α-cristobalite SiO2(101) with 4.9 single silanols per nm², O atom (in Cl3HfOZn; bonded to Zn and Hf) of the adsorbed product of the step Zn-O-H* + HfCl4 → Zn-O-HfCl3* + HCl (earlier: ZnMe2 binds at O-H and loses Me as CH4, then H2O replaces the grafted group's Me with OH, releasing CH4), coverage 0.61 per nm² by r2SCAN ΔSCF on r2SCAN+rVV10 geometries (remark: its lab check passed, but had no case like this; the product may have lower forms) -> O 1s XPS peak position on a binding-energy scale zeroed at the adsorbate-free surface's vacuum level and calibrated with one measured line 536.48 eV, O 1s CLS relative to the substrate component -1.50 eV, initial-state component of the O 1s binding energy shift with respect to the substrate line -0.41 eV, final-state (screening) contribution to the O 1s binding energy shift from the substrate line -1.09 eV
third intermediate in the aqueous cleavage of the Si-N bond of Si(NH2)3-NHBH2 (a cluster model of SiBN) by acid hydrolysis with H3O⁺, 3 further explicit waters, etchant at 1 mol/L, associative path; at this point: adduct by ωB97M-V/SMD//B3LYP-D4 -> Wiberg bond index of the Si–N bond to the leaving group 0.60, IAO partial charge of the central Si 1.75 e, IAO partial charge of the leaving nitrogen atom -0.91 e
β-Ga2O3 (space group C2/m), Be on Ga's site next to interstitial H, charge 0, at a 4-fold site of Ga, Cs symmetry, local vibrational mode: the 2nd highest of 3, a bend or wag of H across its bond to O by DFT-r2SCAN -> harmonic wavenumber ν̃ 941 cm⁻¹, harmonic vibrational frequency with ¹⁸O substituted for ¹⁶O at an O site 0.97 Å from the defect H atom 940 cm⁻¹
amorphous HfO2 with 6.7×10¹⁴ OH/cm², reaction O-H* + Hf(OtBu)4 → O-Hf(OtBu)3* + tBuOH (Hf(OtBu)4 = tetrakis(tert-butoxo)hafnium) at a full inhibitor layer of butanethiol (bound by BuSH + OH* → C4H9S* + H2O; 3.3 per nm²), 1.19 nm² cell by r2SCAN+rVV10 (remark: a surface atom is drawn up, over an unknown barrier; an unconfirmed saddle; one patch of a glass that a learned potential made) -> transition-state Bader charge of the reacting H atom 0.62 e, transition-state Bader charge of the reacting Hf atom 2.66 e
amorphous 1:1:4 indium-gallium-zinc oxide, Zn atom (with a share of the trapped electrons; neighbours O at 2.00, 2.01 and 2.03 Å; nearest metal Zn at 2.58 Å; 3.85 Å from the defect) at interstitial H (charge -1; as a hydroxyl; nearest metals Zn at 2.5 Å, In at 2.5 Å, Zn at 2.6 Å, Zn at 2.6 Å and In at 2.7 Å) by DFT-r2SCAN (remark: such values missed their lab check; a learned potential made the glass; it may ionize in a larger cell; metals trap two of the electrons, and in HSE06 such forms are almost never as stable as charge +1; includes a lasting rearrangement of the glass) -> ⁶⁷Zn quadrupolar coupling constant C_Q -14.3 MHz, electric field gradient asymmetry parameter 0.45
amorphous In-Ga-O with In:Ga = 3:1, O atom (bonded to 2 In and 1 Ga; 3.42 Å from the defect) at an O vacancy holding two H (charge +2; as one H on metal and a hydroxyl; the missing O was bonded to 1 In and 2 Ga; nearest metals Ga at 1.7 Å, Ga at 2.2 Å, In at 2.4 Å, In at 3.2 Å and Ga at 3.4 Å) by DFT-r2SCAN (remark: not checked against measurements; a learned potential made the glass; includes a lasting rearrangement of the glass; without the cell's charged background, about 0.2 eV higher per unit of positive charge; with the core hole its sign may differ) -> initial-state O 1s core-level binding energy shift relative to the O average in the defect-free film -0.05 eV, O 1s BE shift (initial state only, same atom, defective minus pristine) 0.04 eV
carbon adatom on the (0001) face of Ti5Si3 with both silicon and titanium in the terminating layer by RPBE//rev-vdW-DF2 (remark: the same calculation in rev-vdW-DF2 missed its lab check; the program warned about an electronic state) -> formation energy with CH4(g) and H2(g) as reference states 1.47 eV
the gas-phase dissociative ionization e⁻ + GeCl2(OiPr) → GeCl2⁺ + OiPr + 2 e⁻ by ωB97M-V//ωB97X-D3(BJ) (remark: not checked against measurements) -> thermochemical onset at 0 K 11.83 eV
gaseous [LaF3]2 by PBE0-D3(BJ) -> molecular dipole moment 0.00 D, highest occupied molecular orbital (HOMO) energy -10.27 eV, calculated HOMO/LUMO gap, ΔEH-L 8.79 eV, ZPVE 25.6 kJ/mol, standard absolute molar entropy, 298 K 475 J/(mol K), harmonic wavenumber of the most intense infrared absorption 514 cm⁻¹
gas-phase reaction e + NHCl → NH + Cl⁺ + 2e by B2GP-PLYP-D3(BJ)//ωB97X-D3(BJ) (remark: not checked against measurements) -> thermochemical onset at 0 K 15.41 eV
aqueous binding of HPO4²⁻ to [Cu(H2O)6]²⁺ yielding [Cu(HPO4)(H2O)4] + 2 H2O, ligand, in any protonation state: phosphate by r2SCAN-D4/SMD//B3LYP-D4 with no outer waters (remark: the same calculation in ωB97M-V/SMD missed its lab check; the method's mean absolute error on like measurements is 8.8 log units) -> log10 of the stability constant at 25 °C 18.5
a-Si3N4 with 4.3 NH2/nm² and 4.3 NH/nm², reaction N-H* + Hf(MeCp)2Me(OMe) → N-Hf(MeCp)2(OMe)* + CH4 (Hf(MeCp)2Me(OMe) = methoxo(methyl)bis(methylcyclopentadienyl)hafnium) at a full inhibitor layer of acetic acid (bound by AcOH + NH2* → C2H3O2* + NH3; 4.3 per nm²), 1.16 nm² cell, gas at 10 Pa by transition-state theory on rev-vdW-DF2//r2SCAN+rVV10 (remark: not checked against measurements; a spectator ligand has slipped on or left its metal; its edge-sharing tetrahedra may be unusually reactive; one patch of a glass that a learned potential made; the slab has a lower form; with estimated vibrations) -> base-10 logarithm of the unimolecular rate constant from the adsorbed state in s⁻¹ at 250 °C -15.0
H-covered In0.5Ga0.5P(001)-2×2, reaction PH3(g) + H* → PH2* + H2(g) (exchange with a surface group; the molecule's H atom bonds to the surface group's H atom, and the rest of the molecule stays on the surface) at a surface P atom, one H on each dimer, 1.28 nm² cell by transition-state theory on RPBE//r2SCAN+rVV10 (remark: not checked against measurements; one random arrangement of the alloy) -> log10 of the rate in s⁻¹ per unoccupied site for gas-phase reactant at 1 Torr crossing the barrier at 400 °C -10.1, log10 of the rate in s⁻¹ per unoccupied site for gas-phase reactant at 1 Torr crossing the barrier at 550 °C -7.8, log10 of the rate in s⁻¹ per unoccupied site for gas-phase reactant at 1 Torr crossing the barrier at 700 °C -6.1
MoZn7 (space group Fm-3m, no. 225), r2SCAN structure by LAK + Boltzmann transport with a constant mean free path (remark: the same calculation in r2SCAN missed its lab check) -> ordinary Hall coefficient R0 in the weak-field limit at 295 K (negative for electron-like carriers) -2.60 ×10⁻¹⁰ m³/C
2H-WS2 (space group P63/mmc), Li on W's site, with the pure elements as reservoirs by rev-vdW-DF2 with HSE06 band edges (remark: not checked against measurements) -> energy of defect formation with the Fermi level at the gap centre 3.46 eV, stable charge state q at midgap EF -1 e
amorphous 1:3:6 indium-gallium-zinc oxide, O atom (bonded to 1 In and 3 Zn; 2.52 Å from the defect) at interstitial H (charge -1; as a hydroxyl; nearest metals Zn at 2.4 Å, Zn at 2.4 Å, In at 2.6 Å, Zn at 2.7 Å and Zn at 2.7 Å) by LAK on r2SCAN geometries (remark: such values missed their lab check; a learned potential made the glass; metals trap two of the electrons, and in HSE06 such forms are almost never as stable as charge +1) -> oxygen-17 quadrupolar coupling C_Q 1.17 MHz
ZrSiO4 (space group I41/amd), P on Zr's site, in the growth that favours it most, with chemical potentials relative to the elements of 0 eV for P and -4.62 eV for Zr by r2SCAN with HSE06 band edges (remark: not checked against measurements) -> energy of formation for net charge +1 with the electron chemical potential at the VBM 3.44 eV, energy of formation for net charge 0 with the electron chemical potential at the VBM 6.22 eV, energy of formation for net charge -1 with the electron chemical potential at the VBM 8.84 eV, energy of formation for net charge -2 with the electron chemical potential at the VBM 14.87 eV, energy of defect formation with the Fermi level at the gap centre 5.62 eV
hexagonal 4H-SmAlO3, stress-free by DFT (LDA) (remark: not checked against measurements; the 4H hexagonal cell's phonons weren't tested) -> E − E_perovskite 566.0 meV per formula unit
CH3C(O)CHCCH2 adsorbate on NiSi2(111), Si-terminated by rev-vdW-DF2 (remark: this method missed its lab check) -> binding energy to the surface (negative if bound) -2.82 eV, E_form (ref. CH4(g), H2O(g), H2(g)) 4.46 eV
dissociative electron attachment to gas-phase GaCl3(AsH3) yielding GaCl2(AsH3)⁻ + Cl by CCSD(T)//ωB97X-D3(BJ) (remark: not checked against measurements) -> thermochemical onset at 0 K 1.45 eV
H_O in a-GaZnO (Ga:Zn = 1:1) by HISS (remark: a learned potential made the glass; not checked against measurements; leaves out levels buried in the valence band; some of its traps are shallow in r2SCAN, and may ionise in a larger cell) -> site-to-site spread (SD) of the occupied defect Kohn-Sham eigenvalue, charge state -1 0.59 eV
an isolated pair of neutral Ga and Cs atoms, lowest electronic state found, relative to the separate atoms by scalar-relativistic CCSD(T) (remark: not checked against measurements) -> pair potential V(r) at r = 1.6 Å 20.82 eV, pair potential V(r) at r = 1.8 Å 10.55 eV, pair potential V(r) at r = 2 Å 5.358 eV, pair potential V(r) at r = 2.2 Å 2.616 eV, pair potential V(r) at r = 2.4 Å 1.123 eV, pair potential V(r) at r = 2.6 Å 0.313 eV
rutile-type TiO2 with 1 substitutional Al on the Ti sublattice and 1 interstitial H per 8-formula-unit cell, lowest arrangement found, (001) film at +2% biaxial strain, space group P1, the ideal rutile cell's axes a ≤ b by PBEsol on r2SCAN+rVV10 geometries (remark: not checked against measurements) -> ⟨Z*aa⟩ of O -2.65 e, site-averaged b-axis Born effective charge of oxygen -2.71 e, mean Born effective charge Z*cc of O -3.30 e, ⟨Z*aa⟩ of H 0.70 e, site-averaged b-axis Born effective charge of hydrogen 0.58 e, mean Born effective charge Z*cc of H 0.47 e
butanal adsorbed on hydroxylated anatase TiO2(001), with 4.7 terminal OH per nm², coverage 0.78 per nm², intact by RPBE-D3//r2SCAN+rVV10 (remark: not checked against measurements; the real surface's reconstruction is left out; at best metastable, as a reacted form is lower in r2SCAN+rVV10; a bond of the surface opens) -> ΔE_ads (negative means binding) -0.50 eV
an O vacancy in amorphous InGaZnO4 of low density (4.75 g/cm³) by DFT-r2SCAN (remark: a learned potential made the glass; not checked against measurements; the RPA puts such levels lower in energy) -> inter-sample standard deviation of the +2/0 thermodynamic charge transition level, between the lowest-energy sites of each charge state 0.07 eV
Rh(111) slab with adsorbed atomic Cl by r2SCAN+rVV10//rev-vdW-DF2 (remark: the same calculation in rev-vdW-DF2 missed its lab check; the slab's lower magnetic state isn't used) -> binding energy to the surface (negative if bound) -3.81 eV, formation energy with HCl(g) and H2(g) as reference states -1.54 eV
removal of one bromine atom from an isolated ZnBrI molecule to leave ZnI by B2GP-PLYP-D3(BJ)//ωB97X-D3(BJ) (remark: not checked against measurements) -> bond dissociation energy at 0 K 3.74 eV
gaseous HfEt(NMe2)⁻, anion of: (dimethylamido)(ethyl)hafnium by ωB97M-V//ωB97X-D3(BJ) (remark: more diffuse functions might bind the anion more) -> spin multiplicity of the ground state 2
SiH3N(C(CH3)(NCH3))(CH3) on the CoSi(100) surface terminated by both Co and Si by RPBE//rev-vdW-DF2 (remark: the same calculation in rev-vdW-DF2 missed its lab check; some starts fell apart, so it may be short-lived) -> binding energy to the surface (negative if bound) -1.03 eV, ΔEf [CH4(g)/NH3(g)/SiH4(g)/H2(g) reference] 4.24 eV
amorphous 2:1:3 indium-gallium-zinc oxide, In atom (bonded to 5 O; to 6 O without the defect; 2.45 Å from the defect) at an O vacancy (charge 0; the missing O was bonded to 2 In, 1 Ga and 1 Zn; nearest metals Ga at 1.7 Å, In at 2.1 Å, In at 2.4 Å, Zn at 2.7 Å and Zn at 2.9 Å) by DFT-r2SCAN (remark: not checked against measurements; a learned potential made the glass; it may ionize in a larger cell; with the core hole its sign may differ) -> initial-state In 1s core-level binding energy shift relative to the In average in the defect-free film 0.37 eV, In 1s BE shift (initial state only, same atom, defective minus pristine) 0.36 eV
elementary step CH3C(CH2)N* + * → CH2C(CH2)N* + H* on TaSi2(10-12) with Si termination by r2SCAN+rVV10//rev-vdW-DF2 (remark: not checked against measurements; the surface itself rearranges) -> ΔrE for separately adsorbed species 0.35 eV
wurtzite AlN (space group P63mc), vacancy of Al, charge -2, spin 1/2, about Cs symmetry, nucleus: N with 3 Al at 1.87 to 1.88 Å, with the most spin by DFT-HSE06 -> nitrogen-14 hyperfine interaction tensor eigenvalue closest to zero -7.04 MHz, ¹⁴N HFC principal value Aii (second largest in magnitude) -7.12 MHz, principal ¹⁴N hyperfine coupling constant of largest magnitude 104 MHz, core-polarization correction to the ¹⁴N Fermi-contact hyperfine coupling -36.7 MHz